Task: estimate the r²SCAN result for the point defect V_Sr (q = 0) in SrSb2Se4 (space group Fdd2) (28-atom cell, from the pure elements) (remark: doubtful).
Answer: defect formation enthalpy ΔHf 5.30 eV

Q: What does HSE06 give for the point defect V_In (q = 0) (site 5 of 5) in In5GaPSb5 (space group Cm) (36-atom cell, from the pure elements) (remark: doubtful: it includes the strain energy of another functional's geometry)?
A: The defect formation enthalpy ΔHf is 2.96 eV.

Q: What does HSE06 give for Fr2SnI4 (space group I4/mmm)?
A: The formation energy from the elements is -1.25 eV per atom.

Q: What does HSE06 give for AgZnCdAlS4 (space group I-4)?
A: The calculated energy band gap is 2.74 eV.

Task: estimate the r2SCAN+SOC result for the (110) facet of Ca2Mg3La (space group P4/mmm) (11.0 Å film).
Answer: average DOS within approximately ±0.2 eV of the Fermi level 0.994 states/eV per atom

Task: estimate the r²SCAN result for the (010) facet of Ta5Co (space group Cmmm) (13.3 Å film).
Answer: work function Φ 4.67 eV

Task: estimate the HSE06 result for La4Ti2N4Te3S (space group Amm2).
Answer: average Te nearest-neighbor distance 3.063 Å

Q: What does LDA give for the point defect H_i (q = 0) in KLuO2 (space group P6_3/mmc) (32-atom cell, from the pure elements) (remark: doubtful: it includes the strain energy of another functional's geometry)?
A: The defect formation enthalpy ΔHf is 2.44 eV.

Task: estimate the optPBE-vdW result for the (101) facet of Ta6Mo (space group I4/mmm) (9.6 Å film).
Answer: work function Φ 3.94 eV

Q: What does GGA-PBEsol give for the point defect S_N (next to 1 Ta and 5 Zr) in Zr5TaN6 (space group Pm) (1 in 12)?
A: The substitution energy is 2.48 eV.

Task: estimate the rev-vdW-DF2 result for a two-dimensional (2D) nanosheet of Mg2SeI2 (space group R-3m) (1 layer).
Answer: CBM effective mass 0.32 m0

Task: estimate the HSE06 result for the (110) facet of Zr4PdAu (space group P4/mmm) (9.3 Å film).
Answer: calculated energy band gap 0.00 eV

Q: What does WC give for the (001) facet of B19′ NiTi (4.6 Å film)?
A: The average DOS within approximately ±0.2 eV of the Fermi level is 1.008 states/eV per atom.

Q: What does GGA-PBEsol give for La8P4Se2S (space group C2/m)?
A: The formation energy from the elements is -1.69 eV per atom.

Q: What does optB88-vdW give for the (100) facet of BaAgCuSb2 (space group P4/nmm) (4.7 Å film)?
A: The average DOS within approximately ±0.2 eV of the Fermi level is 0.472 states/eV per atom.

Task: estimate the GGA-PBEsol result for a (100) film of SrIr2Si2 (about 8 Å thick (on the ordered crystal's own axes), with Ni for the outermost Ir).
Answer: work function Φ 3.83 eV

Q: What does GGA-PBEsol give for the (010) facet of BaRu2Ge2 (space group Fddd) (13.1 Å film)?
A: The surface formation energy is 1.63 J m⁻².

Task: estimate the N12 result for the (11-20) facet of CoAuSn4 (space group R-3m) (13.4 Å film) (remark: doubtful: it includes the strain energy of another functional's geometry).
Answer: surface formation energy 0.64 J m⁻²

Task: estimate the SevenNet-l3i5+D3(BJ) (machine-learned potential) result for a sheet of HfP2O6F2 (space group P-3m1) (1 layer).
Answer: formation energy from the elements -2.77 eV per atom

Q: What does GGA-PBEsol give for the point defect Pb_i (q = 0) in shandite-type Pd3Pb2Se2 (28-atom cell, from the pure elements)?
A: The defect formation enthalpy ΔHf is 1.97 eV.

Task: estimate the r2SCAN+D3(BJ) result for TaMo3Se8 (space group Pm).
Answer: formation energy from the elements -0.79 eV per atom

Task: estimate the HSE06 result for the point defect Sn_As in In6P5As (space group Pm) (1 in 4) (remark: doubtful: it includes the strain energy of another functional's geometry).
Answer: substitution energy 2.14 eV

Task: estimate the WC result for the (11-20) surface of Ca4Ag2ZnGa (space group R-3m) (10.3 Å film) (remark: doubtful: it includes the strain energy of another functional's geometry).
Answer: surface formation energy 0.85 J m⁻²

Q: What does LDA give for MnAl2Ga (space group P42/mnm)?
A: The net magnetic moment μ is 0.15 μB per atom.

Task: estimate the r²SCAN result for the (110) facet of NbNi2Al (space group P4/mmm) (13.7 Å film).
Answer: surface formation energy 2.12 J m⁻²

Task: estimate the AM05 result for the point defect V_Hf (q = 0) in HfTiZnGa (space group I-4m2) (32-atom cell, from the pure elements) (remark: doubtful: it includes the strain energy of another functional's geometry).
Answer: defect formation enthalpy ΔHf 2.19 eV

Task: estimate the rVV10 result for the point defect V_Zr (q = 0) in ordered Hf0.5Zr0.5Al2 (space group F-43m) (24-atom cell).
Answer: average DOS within approximately ±0.4 eV of the Fermi level 0.419 states/eV per atom

Q: What does r²SCAN give for Sb substituting for Se (next to 4 Ca and 1 Sn) in Ca2SnSe4 (space group Pbam) (1 in 16)?
A: The substitution energy is 3.19 eV.

Task: estimate the HSE06 result for a neutral Se vacancy (site 3 of 3) in Mg4Zn4S5Se3 (space group P3m1) (48-atom cell).
Answer: calculated largest Eg near the Fermi energy 2.325 eV and calculated HOMO-LUMO energy gap ΔEHL 2.325 eV

Q: What does PET-OMat-S+D3(BJ) (machine-learned potential) give for the (100) facet of Mg2HgZnSe4 (space group I-42m) (11.9 Å film)?
A: The surface formation energy is 0.87 J m⁻².

Task: estimate the HISS result for the point defect Bi_Sb in alpha-magnesium silver antimonide (1 in 8).
Answer: average DOS within approximately ±0.4 eV of the Fermi level 0.035 states/eV per atom

Task: estimate the WC result for the (001) surface of BaIrIn2 (space group Cmcm) (8.1 Å film).
Answer: calculated energy band gap 0.00 eV